| Formula | Symmetry | System | Functional | Remark | Result |
|---|---|---|---|---|---|
| TiSi2 | Cmcm, orthorhombic | platinum replacing silicon (PtSi), Si 4c site with nearest-neighbor Si at 2.38 Å | PBEsol + defect scattering theory | not checked against measurements | residual resistivity in the dilute limit (averaged over directions) 52.7 μΩ cm per at.% |
| conversion of adsorbed CH3C(C)CHC(CH3)CH2O and adsorbed oxygen into adsorbed CH3C(C)CHC(CH3)CHO and adsorbed OH on Ru(10-11) | - | - | harmonic transition-state theory on rev-vdW-DF2 | this method missed its lab check on barriers | log10 of the forward rate constant in s⁻¹ (200 °C, per site at unit coverages) -0.6; log10 of the forward rate constant in s⁻¹ (300 °C, per site at unit coverages) 1.9; log10 of the forward rate constant in s⁻¹ (400 °C, per site at unit coverages) 3.7; log10 of the backward rate constant in s⁻¹ (300 °C, per site at unit coverages) -0.8 |
| amorphous Si3N4 with NH2 and NH site densities of 4.3 and 4.3 nm⁻², respectively, vs. amorphous SiO2 with an OH site density of 4.1 nm⁻² | - | initial uptake of bis(2,4-dimethylpentadienyl)ruthenium with no inhibitor, partial pressure of the precursor: 10 Pa | transition-state theory on ωB97M-V//r2SCAN+rVV10 (no better than guessing on published processes) | r2SCAN+rVV10 missed its lab check on sticking probabilities; first steps on ideal surfaces, not a film's selectivity; one patch of a glass that a learned potential made; the slab has a lower form; this approach missed its lab check on selectivity; uptake on SiO2 is rough | log10 of the uptake rate on Si3N4 over that on SiO2 (250 °C) -3.8; log10 of the uptake rate on Si3N4 over that on SiO2 (350 °C) -3.3 |
| the reaction Sc(CH3C(CH2)CH3)I2* → ScI2* + CH3C(CH2)CH3* on Al/Sc-terminated Al3Sc(111) | - | - | RPBE//rev-vdW-DF2 | this method puts whole depositions too far uphill | reaction energy (each species adsorbed separately) 0.30 eV |
| a-HfO2 (6.7 OH/nm²) | - | reaction O-H* + Hf(NMe2)4 → O-Hf(NMe2)3* + HNMe2 (Hf(NMe2)4 = tetrakis(dimethylamido)hafnium) at a full inhibitor layer of acetylacetone (enol) (bound by Hacac + OH* → C5H7O2* + H2O; 3.3 per nm²), less one molecule per cell,, in-plane cell area 1.19 nm² | r2SCAN+rVV10 | a surface atom is drawn up, over an unknown barrier; an unconfirmed saddle; one patch of a glass that a learned potential made | Bader charge of the reacting O atom at the transition state -1.32 e; Bader charge of the reacting H atom at the transition state 0.55 e; Bader charge of the reacting Hf atom at the transition state 2.51 e; Bader charge of the reacting N atom at the transition state -1.26 e |
| wurtzite-type Al0.75Sc0.25N containing Hf at 6.25% of cation sites and charge-balancing cation vacancies at 2.08% of cation sites | - | relaxed lattice parameters and positions (zero stress), one Al32Sc12Hf3N48 SQS, no configurational averaging | r2SCAN+rVV10 | - | mean Born effective charge of N (perpendicular to c) -2.74 e; mean Born effective charge of N (along c) -2.97 e |
| solid Ni(C6H14PSe2)2 (C6H14PSe2 has SMILES CC(C)P(=[Se])([Se-])C(C)C) | - | molecular solid crystallizing in P21/c, primitive cell containing 2 formula units | PBE0-D4//rev-vdW-DF2 | the same calculation in rev-vdW-DF2 missed its lab check on differences between like compounds | static sublimation energy (no vibrations) 161.0 kJ/mol; sublimation enthalpy at 298 K 158.0 kJ/mol; D4 dispersion part of the static sublimation energy 159.8 kJ/mol |
| LiRuGa2 | Fm-3m, cubic | - | PBEsol + Boltzmann transport with electron-phonon scattering | the same calculation in r2SCAN missed its lab check on Hall coefficients for a constant mean free path | ordinary weak-field Hall coefficient at 295 K (negative if electron-like) 0.367 ×10⁻¹⁰ m³/C; phonon-limited Hall mobility at 295 K 2.0 cm²/(V s) |
| isolated Na⁰–K⁰ atom pair | - | sodium projectile, potassium target at rest, energies in the laboratory system, classical scattering by the repulsive branch of the lowest state identified | scalar-relativistic r2SCAN | not checked against measurements | nuclear stopping cross section (at 159 eV) 217 eV Å²; nuclear stopping cross section (at 476 eV) 330 eV Å²; nuclear stopping cross section (at 1588 eV) 505 eV Å²; nuclear stopping cross section (at 4764 eV) 616 eV Å² |
| dissociation of adsorbed AlCl into adsorbed Al and Cl on the Al-terminated RuAl(100) surface | - | - | r2SCAN+rVV10//rev-vdW-DF2 | this method puts whole depositions too far uphill | reaction energy (each species adsorbed separately) -0.08 eV |
| amorphous-phase Hf2Si2O5N2 | - | reaction Si-N + NH3 → Si-NH2 + H-N of one molecule with one Si-N bond, one bond picked for low TS energy, r = 1.78 Å, attacked Si coordination: 2 O + 2 N, leaving N coordination: 1 Si + 3 Hf (98°, 112°, 136° to the bond) | r2SCAN+rVV10 | this method missed its lab check on reaction energies; a learned potential made the glass; other bonds change too; the search is unsure in glasses with a metal | reaction energy (from the free gas and the empty glass, negative if favourable) -0.44 eV |
| cleavage of the GeF–I bond in gas-phase GeFI | - | - | CCSD(T)//ωB97X-D3(BJ) | not checked against measurements | bond dissociation energy at 0 K 2.81 eV |
| cleavage of the InCl–F bond in gas-phase InFCl | - | - | CCSD(T)//ωB97X-D3(BJ) | not checked against measurements | bond dissociation energy at 0 K 2.65 eV |
| aqueous-phase Si–Br bond breaking induced by the OH⁻ ion in SiH(SiH3)2–Br (model cluster for halogen-etched silicon) | - | 1 M etchant, +3 explicit H2O, direct reaction, no adduct formed | r2SCAN-D4/SMD//B3LYP-D4 | this method missed its lab check; rough, as its top isn't a saddle | Gibbs energy barrier at 25 °C (largest rise from the reactants or any minimum reached first) 35.3 kJ/mol; log10 of the Eyring rate per bond in s⁻¹ (25 °C, 1 mol/L of etchant) 6.6 |
| Ru at the Σ11 (113)[1-10] symmetric tilt grain boundary of fcc Cu | - | solute coverage of one atom per 0.85 nm² | DFT-r2SCAN | only its sign was checked against measurements | Rice-Wang change in the work of separation per solute atom (negative if embrittling) (solute left where the cleavage finds it) 0.71 eV; change in the work of separation per area (solute left where the cleavage finds it) 0.13 J/m² |
| adsorbate-free Mo (110) facet | - | C atom (in CH3In; bonded to 3 H and In) of reacted InMe3 (split into CH3In (on Mo) and 2 × CH3 (on Mo)), adsorption density 0.89 nm⁻² | r2SCAN on r2SCAN+rVV10 geometries | other products may be lower | Bader charge of C (ground state) -0.36 e |